Calculated properties

PtNi2 (C2/m)
functional: GGA-PBEsol
remark: doubtful: it includes the strain energy of another functional's geometry
E_f: -0.02 eV per atom

Sn2Ba3 (No. 96)
functional: PBE+D3
remark: doubtful: it includes the strain energy of another functional's geometry
E_f: -0.64 eV per atom

Pd3AgCuIn (P3m1)
functional: GGA-PBE
remark: doubtful: it includes the strain energy of another functional's geometry
E_f: -0.24 eV per atom

LaScO3 (lanthanum scandium oxide) (No. 10)
functional: SevenNet-0 (machine-learned potential)
E_f: -3.40 eV per atom

AlGa2N3 (No. 156), P3m1 ordered phase, 17% dissimilar pairs
functional: PET-OMat-S (machine-learned potential)
E_f: -0.83 eV per atom

Mo3Fe3Ga2C2 (P-4m2)
functional: r²SCAN
remark: doubtful: it includes the strain energy of another functional's geometry
E_f: 0.10 eV per atom

AlCu3 (No. 59)
functional: r²SCAN
E_f: -0.20 eV per atom
measured: AlCu3 (phase not stated): formation enthalpy -16.8 kcal/mol (298 K)

Mo3NbSe8 (No. 25)
functional: r²SCAN+D3(BJ)
E_f: -0.80 eV per atom

MoSeTe (R3m)
functional: optB86b-vdW
E_f: -0.45 eV per atom

NiPtGe (No. 6)
functional: GGA-PBEsol
remark: doubtful: it includes the strain energy of another functional's geometry
E_f: -0.31 eV per atom

W2MoGeSi5 (Cm)
functional: MACE-MPA-0 (machine-learned potential)
E_f: -0.33 eV per atom

GaScO3 (No. 155)
functional: LDA
remark: doubtful: it includes the strain energy of another functional's geometry
E_f: -3.09 eV per atom

Sn4S7Se (No. 160)
functional: PET-OMAD-S+D3(BJ) (machine-learned potential)
E_f: -0.56 eV per atom

ZrGeO4 (P-4m2)
functional: WC
E_f: -2.43 eV per atom

Ga4AsBi3 (Amm2)
functional: AM05
remark: doubtful: it includes the strain energy of another functional's geometry
E_f: 0.00 eV per atom

MgPbSe2 (R-3m)
functional: LDA
E_f: -0.93 eV per atom